DFT results

Within r²SCAN, the (103) surface of Al2Ge2Sr in I4/mmm, tetragonal is found to have a surface energy σ of 0.5 J/m^2.
The (11-20) surface of LiNbO3-type NiO3Ti was studied in r2SCAN+U, where its surface energy σ equals 1.6 J/m^2.
Within r²SCAN, the (106) surface of MoC in P42mc is found to have a surface energy σ of 3.5 J/m^2.
Within r2SCAN+rVV10, the (010) surface of AgCdBeAlS4 in Pc is found to have a surface energy σ of 0.5 J/m^2.
Within r²SCAN, the (013) surface of HfN8Sc5Ta in Immm, orthorhombic is found to have a surface energy σ of 2.1 J/m^2.
Within r²SCAN, the (001) surface of La2YScO6 in P21/c is found to have a surface energy σ of 1.1 J/m^2.
Within r²SCAN, the (11-3) surface of Mg11V10O21 in Cm (remark: may be polar) is found to have a surface energy σ of 1.9 J/m^2.
The (110) surface of wolframite-type InVO4 in P2/c was studied in r2SCAN+rVV10, where its surface energy σ equals 1.2 J/m^2.
Within r2SCAN+rVV10, the (110) surface of Cs3F6Y in Ia-3, cubic is found to have a surface energy σ of 0.3 J/m^2.
Within GGA-PBEsol, the (001) surface of Ti2GaAl4Ge in Cmmm is found to have a surface energy σ of 1.7 J/m^2.
The (10-17) surface of Hf7B10N2 in P-6m2 was studied in r²SCAN, where its surface energy σ equals 2.8 J/m^2.
Within r2SCAN+rVV10, the (103) surface of CuAlBPN4 in I-4 is found to have a surface energy σ of 2.1 J/m^2.
Within r²SCAN, the (100) surface of Hf4LiO39ScZr15 in P1, triclinic is found to have a surface energy σ of 1.3 J/m^2.
Within r²SCAN, the (13-4) surface of HfMo7N12 in Cm, monoclinic is found to have a surface energy σ of 1.8 J/m^2.
The (100) surface of BaGd7Sc7HfO16 in Cm was studied in r²SCAN (remark: may be polar), where its surface energy σ equals 0.8 J/m^2.
The (101) surface of CaPdSr in Pnma, orthorhombic was studied in r²SCAN, where its surface energy σ equals 0.5 J/m^2.
The (80-1) surface of Cu4Mg4NiO9 in C2/m, monoclinic was studied in r²SCAN, where its surface energy σ equals 0.7 J/m^2.
Within r²SCAN, the (11-21) surface of Ba2MgO9SrTa2 in P3m1, trigonal is found to have a surface energy σ of 1.2 J/m^2.
Within r2SCAN+rVV10, the (001) surface of Ag5BiCs12CuTe24V5 in P1, triclinic is found to have a surface energy σ of 0.2 J/m^2.
Within r2SCAN+rVV10, the (011) surface of GdSc23Se24Te12 in Pmm2, orthorhombic (remark: may be polar) is found to have a surface energy σ of 0.7 J/m^2.
The (101) surface of Cs2HfTe3 in Cmcm, orthorhombic was studied in r2SCAN+rVV10, where its surface energy σ equals 0.3 J/m^2.
Within r²SCAN, the (0001) surface of La3Ni4Sm in P3m1, trigonal is found to have a surface energy σ of 0.5 J/m^2.
The (10-11) surface of hexagonal MoP was studied in r²SCAN, where its surface energy σ equals 2.1 J/m^2.
The (221) surface of HgPb3 in Pm-3m, cubic was studied in r²SCAN (remark: perhaps lowered by a distortion), where its surface energy σ equals 0.3 J/m^2.